Calculated properties

PtRh5Co4 (C2221) by r²SCAN+DMFT at 600 K with a fixed double counting, paramagnetic => DMFT spectral gap in the paramagnetic state 0.0 eV, largest unscreened (instantaneous) local moment along one axis within DMFT 1.66 Bohr magnetons, largest long-lived local moment along one axis in paramagnetic DMFT 0.90 Bohr magnetons
InPd9Ni6 (P4/mmm), double counting: fixed, kelvin: 600 by PBEsol+DMFT at 600 K with a fixed double counting, paramagnetic => DMFT spectral gap in the paramagnetic state 0.0 eV, effective mass enhancement from dynamical mean-field theory 2.20, Sommerfeld constant per formula unit calculated within DMFT 166.2 mJ/(mol K²), largest long-lived local moment along one axis in paramagnetic DMFT 0.60 Bohr magnetons, largest unscreened (instantaneous) local moment along one axis within DMFT 1.08 Bohr magnetons
Zn5Cr2N7 (Cc), double counting: fixed, bands: pbesol, kelvin: 600 by PBEsol+DMFT at 600 K with a fixed double counting, paramagnetic => DMFT spectral gap in the paramagnetic state 0.0 eV, effective mass enhancement from dynamical mean-field theory 1.40, Sommerfeld constant per formula unit calculated within DMFT 34.2 mJ/(mol K²), largest long-lived local moment along one axis in paramagnetic DMFT 0.60 Bohr magnetons, largest unscreened (instantaneous) local moment along one axis within DMFT 1.84 Bohr magnetons
TlCrTe2 (P-3m1), double counting: fixed, kelvin: 600 by PBEsol+DMFT at 600 K with a fixed double counting, paramagnetic => DMFT spectral gap in the paramagnetic state 0.0 eV, largest long-lived local moment along one axis in paramagnetic DMFT 3.50 Bohr magnetons, largest unscreened (instantaneous) local moment along one axis within DMFT 3.69 Bohr magnetons
CoRhSi (Pnma), double counting: fixed, bands: r2scan, kelvin: 600 by r²SCAN+DMFT at 600 K with a fixed double counting, paramagnetic => DMFT spectral gap in the paramagnetic state 0.0 eV, effective mass enhancement from dynamical mean-field theory 1.50, Sommerfeld constant per formula unit calculated within DMFT 8.1 mJ/(mol K²), largest long-lived local moment along one axis in paramagnetic DMFT 0.30 Bohr magnetons, largest unscreened (instantaneous) local moment along one axis within DMFT 1.37 Bohr magnetons
Sn2RhRu3Fe2 (P-4m2), double counting: fixed, kelvin: 600 by PBEsol+DMFT at 600 K with a fixed double counting, paramagnetic => DMFT spectral gap in the paramagnetic state 0.0 eV, largest long-lived local moment along one axis in paramagnetic DMFT 2.90 Bohr magnetons, largest unscreened (instantaneous) local moment along one axis within DMFT 3.03 Bohr magnetons
WReCo2 (Amm2), double counting: fixed, bands: pbesol, kelvin: 600 by PBEsol+DMFT at 600 K with a fixed double counting, paramagnetic => DMFT spectral gap in the paramagnetic state 0.0 eV, effective mass enhancement from dynamical mean-field theory 1.60, Sommerfeld constant per formula unit calculated within DMFT 19.2 mJ/(mol K²), DMFT local moment m_loc on long timescales 0.40 Bohr magnetons, largest unscreened (instantaneous) local moment along one axis within DMFT 1.53 Bohr magnetons
Fe8Ge2Si9 (P4/mmm), double counting: fixed, bands: r2scan, kelvin: 600 by r²SCAN+DMFT at 600 K with a fixed double counting, paramagnetic => DMFT spectral gap in the paramagnetic state 0.0 eV, effective mass enhancement from dynamical mean-field theory 1.12
PbTi3N (Pm-3m), double counting: fixed, bands: r2scan, kelvin: 600 by r²SCAN+DMFT at 600 K with a fixed double counting, paramagnetic => DMFT spectral gap in the paramagnetic state 0.0 eV, largest long-lived local moment along one axis in paramagnetic DMFT 0.43 Bohr magnetons, largest unscreened (instantaneous) local moment along one axis within DMFT 1.62 Bohr magnetons
Ni4Ti3P4 (Pm) by r²SCAN+DMFT at 600 K with a fixed double counting, paramagnetic => DMFT spectral gap in the paramagnetic state 0.0 eV, effective mass enhancement from dynamical mean-field theory 1.18, Sommerfeld constant per formula unit calculated within DMFT 6.3 mJ/(mol K²), largest unscreened (instantaneous) local moment along one axis within DMFT 1.59 Bohr magnetons, largest long-lived local moment along one axis in paramagnetic DMFT 0.06 Bohr magnetons
Mn3CrTiZr (P63mc), double counting: fixed, bands: pbesol, kelvin: 600 by PBEsol+DMFT at 600 K with a fixed double counting, paramagnetic => DMFT spectral gap in the paramagnetic state 0.0 eV, effective mass enhancement from dynamical mean-field theory 2.10, Sommerfeld constant per formula unit calculated within DMFT 51.9 mJ/(mol K²), largest long-lived local moment along one axis in paramagnetic DMFT 1.20 Bohr magnetons, largest unscreened (instantaneous) local moment along one axis within DMFT 2.44 Bohr magnetons
CoMo (Cmme), double counting: fixed, bands: r2scan, kelvin: 600 by r²SCAN+DMFT at 600 K with a fixed double counting, paramagnetic => DMFT spectral gap in the paramagnetic state 0.0 eV, largest long-lived local moment along one axis in paramagnetic DMFT 0.72 Bohr magnetons, largest unscreened (instantaneous) local moment along one axis within DMFT 1.73 Bohr magnetons